formula, space group, case, method, remark, ΔE_sub [eV]
diamond-cubic Ge, Fd-3m, "P substituting for Ge, 1 in 32", SevenNet-l3i5 (machine-learned potential), -, 0.08
Al2PAs, P3m1, "Zn substituting for Al (next to 3 As and 1 P), 1 in 18", PBE, -, 1.27
gallium aluminum phosphide (GaAlP₂), P3m1, "substitutional Pb impurity at the Al site (site 2 of 3), substitution level 1/9", r2SCAN, -, 2.76
Zr₂Hf₂CN₃, R3m, "substitutional B impurity at the N site (next to 6 Zr), substitution level 1/12", SevenNet-0 (machine-learned potential), -, 1.97
YB6, Pm-3m, "La substituting for Y, 1 in 8", PBE, -, -1.09
scandium indium aluminum nitride (ScInAl₂N₄), I4̄, "substitutional Sn impurity at the In site, substitution level 1/4", PET-OMat-S (machine-learned potential), -, 0.40
MnB2VO6, R-3, "In substituting for V, 1 in 4", r2SCAN, doubtful: it includes the strain energy of another functional's geometry, 2.18
tungsten molybdenum nitride (WMoN₂), P6₃/mmc, "substitutional Cl impurity at the N site, substitution level 1/16", PBEsol, doubtful: it includes the strain energy of another functional's geometry, 5.23
In4GaAs5, Cm, "Sn substituting for In (site 4 of 4), 1 in 12", r2SCAN, doubtful, 1.12
tin germanide (SnGe₇), Pmm2, "substitutional Sb impurity at the Sn site, substitution level 1/4", PBE, doubtful: it includes the strain energy of another functional's geometry, 0.31
magnesium indium aluminum oxide (MgInAlO₄), Imma, "substitutional Ge impurity at the Al site, substitution level 1/4", PBEsol, -, 4.84
Ge3Si3N8, R3, "Sb substituting for Ge, 1 in 6", MACE-MPA-0+D3(BJ) (machine-learned potential), -, 2.53
magnesium cadmium chloride (MgCdCl₄), C2/m, "substitutional Sb impurity at the Cd site, substitution level 1/6", PBE+D3, doubtful: it includes the strain energy of another functional's geometry, 2.61
tantalum tungsten selenide (TaWSe₄), P6̄m2, "substitutional P impurity at the Se site (next to 3 W), substitution level 1/16", PBE+D3(BJ), -, 1.21
cadmium zinc telluride (CdZnTe₂), P3m1, "substitutional Al impurity at the Cd site (site 3 of 3), substitution level 1/9", PBEsol, -, 0.88
SiGe5N8, Cc, "S substituting for N (site 6 of 8), 1 in 16", r2SCAN, doubtful: the cell isn't fully relaxed, 2.79
TiHfCN, I-4m2, "Bi substituting for Ti, 1 in 8", r2SCAN, -, 7.85
indium gallium aluminum arsenide (In₃GaAl₃As₇), Cm, "substitutional S impurity at the As site (site 3 of 7), substitution level 1/21", PET-OMat-S (machine-learned potential), -, -0.11
magnesium zinc oxide (Mg₃Zn₂O₅), R3̄m, "substitutional P impurity at the O site (site 3 of 3), substitution level 1/20", PBEsol, -, 7.10
InHf₂C MAX phase, P6₃/mmc, "substitutional P impurity at the C site, substitution level 1/8", SevenNet-l3i5 (machine-learned potential), -, -0.05
tantalum niobium nitride (Ta₂NbN₃), R32, "substitutional vanadium impurity at the Ta site, substitution level 1/8", r²SCAN+SOC, doubtful: it includes the strain energy of another functional's geometry, 0.27
NbMo2CN2, P3m1, "F substituting for C, 1 in 4", PET-MAD-S 1.6 (machine-learned potential), -, 0.08
AlBN₂, R3m, "substitutional C impurity at the N site (site 4 of 4), substitution level 1/16", PBE, -, 3.36
strontium hafnium zirconium oxide (Sr₂HfZrO₆), I4/m, "substitutional La impurity at the Sr site, substitution level 1/8", revPBE, doubtful: it includes the strain energy of another functional's geometry, 0.90